Crystal & Symmetry & Case & Theory & Remark & Result \\
\hline
CoPtBa$_{2}$Sb$_{2}$ & P$\bar{6}$m2, No. 187 & - & r²SCAN & doubtful & formation energy -0.78 eV atom⁻¹ \\
Hf4ZrS10 & C2/m & +1.5% shear strain between [010] and [001] & B3PW91 & - & computed min. direct gap 2.183 eV \\
Fe$_{2}$TiLaGe$_{2}$ & P$\bar{3}$m1, No. 164 & - & SevenNet-l3i5 (machine-learned potential) & - & minimum optical phonon frequency ω$_{min}$ at the Γ point (imaginary modes negative) 63.32 cm^-1 \\
CoTaTi & Fmmm, No. 69 & +4.5% isotropic strain within the (010) plane & r²SCAN & - & d$_{max}$ from Co to its first coordination shell 2.656 angstrom; relative change in the (010) interplanar spacing -5.169 % \\
Al2TeSe & P3m1 & - & HSE06+D3 & - & computed bandgap 1.77 eV \\
MgRuCuZn & Pmmm & +2.4% biaxial strain in the (001) plane & vdW-DF2 & - & DOS within ~0.2 eV of E$_{F}$ 0.500 states/eV per atom; avg. Fermi velocity v$_{F}$ 3.749 10⁵ m/s; strain energy E$_{s}$ 9.111 meV atom⁻¹; mean in-plane stress σ$_{∥}$ (positive = tensile) 3.840 GPa \\
BiCaBa & P4/nmm, No. 129 & - & LDA (VWN) & - & DOS within ~0.2 eV of E$_{F}$ 1.740 states/eV per atom \\
Ni$_4$IrPdGe$_2$ & P$\bar{4}$m2 & - & SevenNet-l3i5 (machine-learned potential) & - & minimum optical phonon frequency ω$_{min}$ at the Γ point (imaginary modes negative) 67.93 cm^-1 \\
PbSnMo$_{6}$ & Pm$\bar{3}$, No. 200 & +1.5% isotropic strain within the (001) plane & PET-OMAD-S (machine-learned potential) & - & volume 16.9 Å3/atom \\
IrRu$_{2}$O$_{6}$ & P$\bar{3}$m1, No. 164 & - & GGA-PBEsol & - & single-crystal elastic constant C33 448.4 GPa; single-crystal elastic constant C44 147.2 GPa; Hill-averaged Poisson ratio 0.371; polycrystalline P-wave velocity 6.707 km s⁻¹; transverse acoustic velocity v$_{T}$ in polycrystalline form 3.034 km s⁻¹; θ$_{D}$^el 484.1 K \\
C$_{12}$H$_{24}$MnN$_{6}$O$_{2}$S$_{4}$ & P2$_{1}$/c, No. 14 & under 2 GPa & optB88-vdW+U & - & computed bandgap 3.28 eV \\
PdGeS & Pca2$_{1}$, No. 29 & - & GGA-PBEsol & without LO-TO splitting & maximum zone-center phonon frequency (no LO-TO splitting) 347 cm^-1 \\
GdOCl & P4/nmm, No. 129 & [001] axis strained uniaxially by -1.5% & HSE06 & - & largest on-site spin moment 6.847 μB \\
Ni$_{5}$PdPt & Imm2, No. 44 & with the lattice vectors of CoPdNi$_{5}$ & r²SCAN & - & net magnetic moment μ 0.62 μ_B/atom \\
Ni$_{2}$Co$_{9}$Fe & P3m1, No. 156 & - & GGA-PBEsol & - & bulk modulus K 234 GPa \\
ScGe3O6H3 & R3m & at 6 GPa & PET-OMAD-S (machine-learned potential) & - & volume 11.5 Å3/atom \\